Computed values

[r²SCAN+rVV10] orthorhombic LaBiS3 in Pnma, no. 62, neutral vacancy on the S sublattice: change of the net moment by a vacancy = 0.00 μB
[r2SCAN] hexagonal AcPdSi(10-12) slab in P63/mmc, no. 194: surface energy = 0.98 J/m²
[r²SCAN+rVV10] cubic BaRh4Sb12 in Im-3, no. 204: mean energy of a set of vacancies = 0.86 eV
[r²SCAN+rVV10] Y4PtS2 in R-3m: bulk modulus = 75 GPa
[r2SCAN] orthorhombic TaNb2C3(103) slab in Immm, no. 71: work function = 3.61 eV
[DD-r²SCANH with spin-orbit coupling] monoclinic KLaGeSe4 in P21, no. 4: calculated band gap = 3.00 eV
[the study of a defect (r²SCAN, against HSE06's band edges)] orthorhombic Al4SnO7 in Pmn21, no. 31, interstitial H: defect's formation energy in mid-gap, under the growth that favours it = 0.95 eV
[G0W0@r²SCAN] grossular (Ca3Al2Si3O12), start: r²SCAN: least direct gap by G0W0 from r2SCAN = 8.56 eV, excess of the least direct gap over the band gap by G0W0 from r2SCAN = 0.00 eV
[HSE06+D3] orthorhombic BiGaS3 in Ama2, no. 40: calculated band gap = 2.42 eV
[learned potential, on a structure that it relaxed and DFT didn't] rhombohedral MnCo5Al4(11-20) slab in R-3m, no. 166, slab: large: adsorption energy of N by a learned potential, on a structure that it relaxed and DFT didn't = -0.73 eV, adsorption energy of O by a learned potential, on a structure that it relaxed and DFT didn't = -0.74 eV, adsorption energy of N less that of O by a learned potential, on a structure that it relaxed and DFT didn't = 0.02 eV
[r2SCAN] hexagonal TiCoGa in P-62m, no. 189 (remark: the magnetic order is undecided): largest atomic moment = 0.93 μB, magnetisation = 0.03 T, size of the spin polarisation at Fermi level = 12 %, lead of parallel spins over the best other order = -15 meV per magnetic atom
[r2SCAN] orthorhombic MgAg6Zn6 in Immm, no. 71: density = 8.40 g/cm³, energy above competing phases = 9 meV/atom, cohesive energy = 2.20 eV/atom, states at Fermi level = 0.27 per eV per atom